First-principles data

compound & symmetry & case & theory & K0 [GPa] \\
\hline
ordered HgBr1.5Cl0.5 & Pmc2_1 & - & r²SCAN+rVV10 & 12 \\
thallous oxide (Tl2O) & P-3m1 & - & r²SCAN+rVV10 & 29 \\
Cs3Zn4Sb5O18 & R32 & - & r²SCAN+rVV10 & 58 \\
ZrCuGe2 (zirconium copper germanide) & P4/nmm & - & DFT (r2SCAN) & 126 \\
Y-Ni-Au compound YNi4Au & F-43m & - & DFT (r2SCAN) & 160 \\
NbVB4 & Immm & no spin & DFT (r2SCAN) & 292 \\
Heusler Ni2TiGa & Fm-3m & - & DFT (r2SCAN) & 185 \\
LuNiGe2 (lutetium nickel germanide) & Cmcm & - & DFT (r2SCAN) & 113 \\